RPBE//rev-vdW-DF2 predicts that the dissociation of adsorbed CCCHO into adsorbed CCCO and H on Rh(100) (remark: not checked against measurements) has a reaction energy (each species adsorbed separately) of -0.15 eV. HSE06-D3(BJ)//r2SCAN+rVV10 gives the etch step (*Ge)Ge(OH)3 + HF(g) → *GeH + GeF(OH)3(g) (HF breaking the last Ge-Ge back bond; once the site has reacted with 2 H2O) on (111) surface of germanium with every outermost atom terminated by a single hydrogen atom (1.25 nm² slab model) (remark: its k-points omit Γ, so the gap may be too wide) a calculated gap of the thin slab with its surface states (before the step) of 1.86 eV, a highest occupied level of the slab (before the step, relative to vacuum) of -4.92 eV, a lowest unoccupied level of the slab (before the step, relative to vacuum) of -3.06 eV and a calculated gap of the thin slab with its surface states (at the transition state) of 1.57 eV. DD-PBE0 on HSE06 geometries predicts that La on Zr's site next to Ti on Zr's site in monoclinic ZrO2 (space group P21/c) (charge -2, spin 1/2, about C1 symmetry, nucleus: Zr with 7 O at 2.06 to 2.23 Å, 3.27 Å from the atom with the most spin) (remark: hardly checked against measurements for such a metal; the isotropic part is numerically unsure by about 3 MHz; the isotropic part lacks core polarization) has an isotropic ⁹¹Zr hyperfine coupling a of -2.99 MHz. HSE06 hybrid DFT predicts that interstitial carbon close to the interface of SiO2 with the (11-20) face of 4H-SiC (0.7 Å into the amorphous SiO2 from interface 2, bonded to 1 C + 1 O at charge +2, bonded to 1 C + 1 O + 1 Si at charge -2) (remark: one site in one model) has a net spin moment (charge state +2) of 0.00 μB, a length of the C atom's shortest bond, to O (charge state +2) of 1.135 Å and an intrinsic atomic orbital (IAO) charge of the C atom (charge state +2) of 0.55 e. optB88-vdW//rev-vdW-DF2 gives Si3H8(ads) → SiH3SiHSiH3(ads) + H(ads) on NiSi2(111) (Si termination, Ni precoverage 15.6 nm⁻²) (lateral cell area: 1.15 nm²) (remark: not checked against measurements; an adsorbate has partly split; it may split as it lands; the surface itself rearranges; an adsorbed state may be short-lived) a reaction energy (each species adsorbed separately) of 0.66 eV. HSE06-D3(BJ)//r2SCAN+rVV10 gives the reaction Ta(NMe2)5 → Ta(NMe2)4* + NMe2* (dissociative adsorption) on bare α-Al2O3(0001) (lateral cell size 1.37 nm²) (remark: r2SCAN+rVV10 missed its lab check on barriers) an activation barrier (from the adsorbed state) of 0.39 eV, a transition-state energy (relative to the separated reactants) of -2.69 eV, a reverse barrier of 1.81 eV and an overall barrier (largest rise from any state to a later one) of 0.39 eV. transition-state theory on HSE06-D3(BJ)//r2SCAN+rVV10 predicts that the reaction Pb (adatom) + Si (top layer) → Pb (top layer) + Si (adatom) (an adatom's exchange into the top layer) on clean Si(001)-2×1 at an in-plane strain of +1.5% (lateral cell area of 2.44 nm²) (remark: not checked against measurements; a bare dimer is flat rather than buckled in some state; a structure isn't fully relaxed; its electronic state is in doubt; on this stretched face a flat dimer may be lower) has a log10 of the rate constant of crossing the barrier in s⁻¹ (400 °C) of -1.2, a log10 of the rate constant of crossing the barrier in s⁻¹ (600 °C) of 2.1, a log10 of the rate constant of crossing the barrier in s⁻¹ (800 °C) of 4.2 and a log10 of the rate constant of crossing the barrier in s⁻¹ (1000 °C) of 5.6. RPBE ΔSCF on r2SCAN+rVV10 geometries predicts that a surface Ta atom (bonded to 5 N, and to S of the adsorbate; 0.1 Å below the adsorbate-free surface's top heavy atom) beside reacted SF4 (split into S (on Ta) and 4 × F (on Ta)) on bare cubic TaN(100), distorted (coverage 0.65 per nm²) (remark: its lab check passed, but had no case like this; the thin slab distorts; the surface is metastable, as it has a lower form; the slab is probably too thin, so it may be 0.4 eV off; its calibration, in a metal, may not carry over; other products may be lower) has a core-level Ta 4f7/2 binding energy (from the Fermi level, calibrated to one measured line) of 24.25 eV. G0W0@ωB97X-D3(BJ)//ωB97X-D3(BJ) predicts that gaseous SnCl3(NCO) (name: trichloro(isocyanato)tin) has a binding energy of occupied level 1 (counted from the highest, with levels of like energy grouped) of 11.9 eV. r2SCAN meta-GGA gives the hydrogen interstitial next to gallium at the titanium position in rutile titanium dioxide (space group P4_2/mnm) (charge 0, C1 symmetry, local vibrational mode: the highest of 2, mainly a stretch of O-H) (remark: the perfect host has unstable modes in r2SCAN; the neighbours' giving way would lower it by roughly 1%) an anharmonic fundamental wavenumber (along this mode alone) of 3337 cm-1, an anharmonic first-overtone wavenumber of 6453 cm-1, an anharmonic fundamental wavenumber (with D in place of H) of 2469 cm-1, an anharmonic H/D wavenumber ratio of 1.351 and an anharmonic change of the wavenumber (from the harmonic one) of -5.7 %. PBEsol on r2SCAN geometries predicts that Ag dissolved in purple plague (space group Fm-3m) (rich limits from the elemental reference phases or the onset of spontaneous vacancy formation, neglecting secondary compound phases) (remark: the same calculation in r2SCAN missed its lab check) has an equilibrium activation energy of diffusion by Al vacancies, from its most stable site (Au-rich) of 2.10 eV and an equilibrium activation energy of diffusion by Al vacancies, from its most stable site (Al-rich) of 3.82 eV. rev-vdW-DF2 gives HfSSe(S-Hf-Se)/HfSe2 in AbC BcA stacking, HfSSe on top and its atoms listed from the bottom (stacking written from the bottom layer up, anion sites capitalized, lattice mismatch fully accommodated by strain) (remark: not checked against measurements) an electrostatic potential step (vacuum above minus below) of -63.1 mV, an interlayer shear mode of rigid layers of 8.9 cm-1 and an interlayer breathing mode of rigid layers of 27.2 cm-1. PBEsol on HSE06 geometries gives substitutional ruthenium in diamond (carbon) (charge -1, spin 1/2, about C3v symmetry, nucleus: C with 4 C at 1.50 to 1.56 Å and 1 Ru at 2.47 Å, 2.47 Å from the atom with the most spin, mean of 3 alike) an isotropic ¹³C hyperfine coupling a of -5.28 MHz, an axial ¹³C hyperfine coupling b (A∥ = a + 2b) of -0.87 MHz and a net spin on the atom (in its Voronoi cell) of 0.014 electrons. HSE06 hybrid DFT gives Mg on Hf's site next to a vacancy of O in HfZrO4 (space group Pc) (polar orthorhombic phase, Hf and Zr in alternate (001) planes, charge +1, spin 1/2, on the O site with 2 Hf and 1 Zr at a mean 2.11 Å, about C1 symmetry, nucleus: O with 2 Zr at 2.15 to 2.26 Å and 1 Mg at 2.21 Å, with the most spin) (remark: this charge is never the stable one) an isotropic ¹⁷O hyperfine coupling a of -46.3 MHz, an axial ¹⁷O hyperfine coupling b (A∥ = a + 2b) of -124 MHz, a quadrupole coupling eQVzz/h of ¹⁷O of -14.2 MHz, a field-gradient asymmetry η of 0.08, a net spin on the atom (in its Voronoi cell) of 0.833 electrons and a net s spin on the atom (in its PAW sphere) of 0.012 electrons. GGA-PBEsol gives the band of the rock of CH3 bonded to C (mixed with the rock of CH2 bonded to C and N; the lower in wavenumber of 2 such; 2 modes per cell) at the reacting site after the step N-H* + Hf(NEtMe)4 → N-Hf(NEtMe)3* + HNEtMe on AlN(10-10) with 1 ML NH2 atop surface Al and 1 ML H atop surface N (one per site) (A_cell = 0.9 nm²) (remark: not checked against measurements; the product may have lower forms; rough, from few k-points) an infrared intensity (per cell, summed over both in-plane directions) of 9.8 km/mol. ωB97X-D3(BJ) (ωB97X-V for some structures) predicts that the gas-phase addition Mo((CH3)3CN)2Cl2 + N2H4 → Mo((CH3)3CNH)((CH3)3CN)(NH2NH)Cl2 has an activation entropy at 298 K and 1 bar (from separated reactants, singlet path) of -193.4 J/(mol K) and a zero-point contribution to the activation enthalpy (from separated reactants, singlet path) of -6.7 kJ/mol. r2SCAN+rVV10 gives an isolated Pd adatom at the A-type step (square microfacet) of Os(0001) an energy at the step's foot relative to the terrace of -1.150 eV. LC-ωPBE-D3(BJ)/SMD//B3LYP-D4 with no outer waters and a literature proton hydration energy predicts that the aqueous-phase deprotonation reaction [Co(NO3)(H2O)5]²⁺ → [Co(NO3)(OH)(H2O)4]⁺ + H⁺ (ligand, in any protonation state: nitrate) (remark: the same calculation in ωB97M-V/SMD missed its lab check; the method's mean absolute error on like measurements is 4.1 log units; a closed shell was kept, though an open one is lower) has a pKa at 25 °C of -1.3. LAK ΔSCF on r2SCAN geometries gives an O atom (of a hydroxyl; neighbours Ga at 1.91 Å (which has 5 O), Zn at 2.07 Å (5 O); H at 0.971 Å; 0.97 Å from the defect) at interstitial H (charge +1; as a hydroxyl; nearest metals Ga at 2.3 Å, Ga at 2.4 Å, Zn at 2.5 Å, Zn at 2.9 Å and Ga at 3.1 Å) in amorphous mixed oxide of indium, gallium and zinc in the atomic proportions 1:3:2 (remark: a learned potential made the glass; includes a lasting rearrangement of the glass; without the cell's charged background, about 0.2 eV higher per unit of positive charge) a core-level O 1s binding-energy shift (relative to its element's mean in the defect-free film) of 0.84 eV. r2SCAN meta-GGA gives a Zn atom (bonded to 3 O; to 4 O without the defect; 2.43 Å from the defect) at an O vacancy holding one H (charge +1; as H on metal; the missing O was bonded to 5 Zn; nearest metals Zn at 2.1 Å, Zn at 2.1 Å, Zn at 2.4 Å, Zn at 2.4 Å and Zn at 2.8 Å) in amorphous Ga-Zn oxide (Ga:Zn = 1:5) (remark: not checked against measurements; a learned potential made the glass; without the cell's charged background, about 0.2 eV higher per unit of positive charge; with the core hole its sign may differ) an initial-state Zn 1s binding-energy shift (relative to its element's mean in the defect-free film) of 1.11 eV and an initial-state Zn 1s binding-energy shift (relative to the same atom without the defect) of 0.94 eV. RPBE//rev-vdW-DF2 predicts that Ti(CH3)Cl3 adsorbed on Si-terminated C54-TiSi2(111) precovered with 8.8 Si per nm² (1.36 nm² cell) (remark: the same calculation in rev-vdW-DF2 missed its lab check on clean surfaces; an adsorbed state may be short-lived) has a change in adsorption energy from the clean surface (positive if weaker) of 0.48 eV. r2SCAN+rVV10//rev-vdW-DF2 predicts that the reaction Hf(CH3)2Cp2(g) + SiH3N(CH3)2(g) → HfSi(s) + 2 CpH(g) + HN(CH3)2(g) + 1/2 C2H4(g) + CH4(g) (remark: this method missed its lab check, putting depositions too far uphill) has an electronic reaction energy of 0.94 eV, a reaction free energy with each gas at 1 bar (200 °C) of -0.56 eV, a reaction free energy with each gas at 1 bar (300 °C) of -0.90 eV and a reaction free energy with each gas at 1 bar (400 °C) of -1.22 eV. HSE06 hybrid DFT predicts that scandium at the magnesium position in magnesium oxide (spin magnetic moments of 0 and 1 μB in charge states +1 and 0, respectively) (remark: such values missed their lab check) has a relaxation energy (charge +1, from the geometry of charge 0) of 1.30 eV, a Huang Rhys factor (charge +1, from the geometry of charge 0) of 16, an effective phonon energy (charge +1, along the +1/0 configuration coordinate) of 76 meV, an effective phonon energy (charge 0, along the +1/0 configuration coordinate) of 75 meV and an emission width at 0 K (hole capture at charge 0) of 0.75 eV. HSE06 on r2SCAN geometries gives an O atom (bonded to 1 Ga and 3 Zn at 1.86 to 2.08 Å) in amorphous mixed oxide of indium, gallium and zinc in the atomic proportions 1:3:6 (quenched, defect-free, sample ID 6) (remark: such values missed their lab check; a learned potential made the glass) a quadrupole coupling C_Q of ¹⁷O of -3.27 MHz. RPBE ΔSCF on r2SCAN+rVV10 geometries gives a Ti atom (bonded to 4 F, and to N of the surface) of intact adsorbed TiF4 on clean TiN(100) surface (θ = 0.86 nm⁻²) (remark: its lab check passed, but had no case like this; its calibration, in a metal, may not carry over; less sure for a transition metal in a compound) a core-level Ti 2p3/2 binding energy (from the Fermi level, calibrated to one measured line) of 455.41 eV. r2SCAN meta-GGA predicts that Sb on Mg's site in MgZn3Se4 (space group P-43m) (an ordered alloy) has a Bader charge of the Sb atom (defect charge +3) of 1.21 e, a Bader charge of the Sb atom (defect charge +2) of 1.07 e, a Bader charge of the Sb atom (defect charge +1) of 1.01 e, a Bader charge of the Sb atom (defect charge 0) of 0.70 e and a Bader charge of the Sb atom (defect charge -1) of 0.50 e. RPBE gives three-coordinated Ge defect (2 × Ge, 1 × O neighbors) near the interface of Ge(001) with Al2O3 (0.3 Å into the Ge from interface 2, the lower (001) face of Ge against Al2O3, total charge 0, reaction: Ge-H → bare Ge + H on a nearby anion) (remark: one path at one site in one model; the products have a lower arrangement; not checked against measurements) a reverse barrier of 0.45 eV and a reaction energy (final less initial state) of -0.04 eV. HISS gives the hydrogen interstitial next to phosphorus at the silicon position in alpha-quartz silica (space group P3_221) (spin magnetic moments of 1 and 0 μB in charge states +1 and 0, respectively, metastable in charge state 0) (remark: it has rearranged away from the named sites; one charge is never the lowest (negative U)) a mass-weighted displacement ΔQ between the charge states (+1/0) of 3.15 amu^½ Å and a largest displacement of an atom between the charge states (+1/0) of 0.74 Å. HSE06 hybrid DFT gives a-HfO2/a-SiO2 interface with a nearby oxygen vacancy (2.9 Å into the amorphous HfO2 from interface 2, total charge +1, reaction: H in the O vacancy → the vacancy + H on a nearby anion) (remark: one path at one site in one model; not checked against measurements) a forward barrier of 3.25 eV. r2SCAN+rVV10 predicts that the ligand transfer F* + Si(CH3)3(NMe2) → NMe2* + SiF(CH3)3, which hands NMe2 to a top Hf atom (originally bonded to 6 F) on HfF4(100) (1.52 nm² cell) has a length of the new N-Hf bond in the product of 1.98 Å. optB86b-vdW on r2SCAN geometries gives nickel at the silicon position in ruthenium monosilicide (space group Pm-3m) (remark: not checked against measurements; may not be converged with the cell's size) a solution energy (against bulk Ni and bulk Si) of 0.85 eV. LAK on r2SCAN geometries gives In-site-doped InGaZnO4 (R3m, Hf/(Hf + In) = 4 at.%, N_Hf = 4.9×10²⁰ cm⁻³) (Ga/Zn layer-ordered crystal, charge-neutral dopants repeated periodically, cell at the pristine-host r2SCAN lattice, dopant site 3m, spin-orbit omitted) (remark: not checked against measurements; another form is close in energy, and other methods may prefer it) a dopant scattering potential for electrons (rms matrix element times cell volume, between states 0.50 Å⁻¹ apart and 0.80 eV from the band edge) of 14 eV Å³.